First-principles data

Within r²SCAN, the (001) surface of Cu2HfSSe2 (C2/m) (19.9 Å film) is found to have an IP of 4.60 eV.

Within MS-B86bl, a (001) film of Pb3S2Br2 (about 8 Å thick (on the ordered crystal's own axes), with Cl for the outermost Br) is found to have an IP of 5.35 eV.

Within HISS, monoclinic Cr$_{2}$Ag$_{2}$SbS$_{6}$ (010) (C2/m) (d$_{slab}$ = 5.4 Å) is found to have an IP of 5.57 eV.

Within LDA, trigonal Li$_{2}$BaCaP$_{2}$ (11$\bar{2}$0) (P$\bar{3}$m1) (d$_{slab}$ = 11.0 Å) is found to have an IP of 3.60 eV.

The (112̄0) surface plane of ordered Cs₁.₅Rb₀.₅KSb (No. 156) (6.1 Å thick) was studied in GGA-PBEsol, where its IP equals 1.91 eV.

The (100) surface of PbClI (P4/nmm) (7.1 Å film) was studied in mBEEF, where its IP equals 6.90 eV.

A two-dimensional structure of orthorhombic GaSBr (Pmn2$_{1}$) (thickness of 2 layers) was studied in TASK, where its IP equals 7.13 eV.

Within TASK, cubic FrAt (110) (Pm$\bar{3}$m) (d$_{slab}$ = 13.2 Å) is found to have an IP of 4.87 eV.

tetragonal Li$_{2}$PbGeSe$_{4}$ (100) (I$\bar{4}$2m) (d$_{slab}$ = 10.3 Å) was studied in optB86b-vdW, where its IP equals 5.95 eV.

double perovskite La$_{2}$FeCoO$_{6}$ (11$\bar{2}$0) (R$\bar{3}$) (d$_{slab}$ = 8.2 Å) was studied in HSE12, where its IP equals 6.61 eV.

Within r²SCAN, the (010) surface of MgCdZnTe3 (Imm2) (8.9 Å film) is found to have an IP of 5.69 eV.

Within GGA-PBEsol, tetragonal TlAlPo$_{2}$ (101) (I4/mcm) (d$_{slab}$ = 5.4 Å) is found to have an IP of 4.68 eV.

monoclinic Pb$_{4}$SnS$_{4}$Se (010) (Cm) (d$_{slab}$ = 6.3 Å) was studied in GGA-PBEsol, where its IP equals 4.13 eV.

The (110) surface of BeCdSe2 (I-42d) (6.0 Å film) was studied in r²SCAN, where its IP equals 6.21 eV.

Within GGA-PBEsol, monoclinic Sr$_{2}$Bi$_{2}$O$_{2}$S$_{3}$ (010) (C2/m) (d$_{slab}$ = 4.0 Å) is found to have an IP of 5.37 eV.

Within r²SCAN+D4, monoclinic LiCaGaN$_{2}$ (010) (P2$_{1}$/c) (d$_{slab}$ = 13.8 Å) is found to have an IP of 3.99 eV.

rhombohedral Pb$_{2}$O$_{3}$ (11$\bar{2}$0) (R$\bar{3}$) (d$_{slab}$ = 11.5 Å) was studied in LDA, where its IP equals 6.27 eV.

corundum-type In$_{2}$S$_{3}$ (11$\bar{2}$0) (d$_{slab}$ = 6.6 Å) was studied in r²SCAN, where its IP equals 6.38 eV.

rhombohedral LuTlPo$_{2}$ (11$\bar{2}$0) (R$\bar{3}$m) (d$_{slab}$ = 8.8 Å) was studied in GGA-PBEsol, where its IP equals 4.43 eV.

A sheet of Ga2SeS (R3m) (2 layers) was studied in rev-vdW-DF2 (remark: doubtful), where its IP equals 5.65 eV.

orthorhombic WVO$_{4}$ (100) (Pmn2$_{1}$) (d$_{slab}$ = 5.6 Å) was studied in HSE, where its IP equals 5.19 eV.

The (100) surface of Pb2HgF6 (Immm) (8.2 Å film) was studied in HSE, where its IP equals 7.33 eV.

Within r²SCAN, trigonal Rb$_{2}$NaIrBr$_{6}$ (10$\bar{1}$0) (P$\bar{3}$m1) (d$_{slab}$ = 6.4 Å) is found to have an IP of 5.13 eV.

trigonal Tl$_{2}$GeF$_{6}$ (11$\bar{2}$0) (P$\bar{3}$m1) (d$_{slab}$ = 11.6 Å) was studied in r²SCAN, where its IP equals 7.99 eV.

orthorhombic GeS$_{2}$ (010) (Fdd2) (d$_{slab}$ = 9.4 Å) was studied in r²SCAN, where its IP equals 6.50 eV.

Within HSE, tetragonal LiCdPSe$_{4}$ (100) (I$\bar{4}$) (d$_{slab}$ = 6.2 Å) is found to have an IP of 6.56 eV.

Within r²SCAN+D3(BJ), a two-dimensional structure of monoclinic TiS$_{2}$ (C2/m) (thickness of 4 layers) is found to have an IP of 6.04 eV.

Within r²SCAN+rVV10, a two-dimensional structure of monoclinic V$_{2}$MnBr$_{6}$ (C2/m) (thickness of 2 layers) (remark: not the ground state) is found to have an IP of 5.29 eV.

tetragonal BaZnSe$_{2}$ (101) (P4$_{2}$/m) (d$_{slab}$ = 4.3 Å) was studied in HSE03+SOC, where its IP equals 5.49 eV.

monoclinic RbHgF$_{2}$Br (010) (P2$_{1}$/m) (d$_{slab}$ = 9.7 Å) was studied in r²SCAN, where its IP equals 6.49 eV.

Within GGA-PBEsol, orthorhombic Cs$_{3}$H$_{2}$F (001) (Immm) (d$_{slab}$ = 13.0 Å) is found to have an IP of 2.92 eV.

A two-dimensional structure of monoclinic HfZr$_{4}$Se$_{10}$ (C2/m) (1 monolayer) was studied in rVV10, where its IP equals 5.72 eV.